DFT results

PBEsol predicts that ZrNbN2 (C2/m) has a volume of 11.1 Å³ per atom.
MACE-MPA-0 (machine-learned potential) predicts that IrB (iridium monoboride) (P-6m2) has a volume of 10.7 Å³ per atom.
LDA predicts that CaFeMnGe2 (I-4m2) has a volume of 15.8 Å³ per atom.
HSE06 gives FeGa2Si (P63/mmc) ((0001) in-plane biaxial strain of -2.4%) a volume of 12.8 Å³ per atom.